{"formula": "Si(100)-(2×1):H with one H on each dimer atom", "case": "etch step H2O2(g) → H2O (near the surface, with no covalent bond to it) + O (on its neighbour Si and the site's own Si), with the surface's Si-Si (the named bond) parted (the first reaction of H2O2 near the Si-Si back bond of (*Si)2Si(OH)2; once the site has reacted with 1 H2O), 1.18 nm² cell", "xc": "rev-vdW-DF2//r2SCAN+rVV10", "remark": "not checked against measurements", "adsorption energy of the unreacted molecule (negative = exothermic) [eV]": -0.56, "product energy with respect to the separated reactants [eV]": -5.41}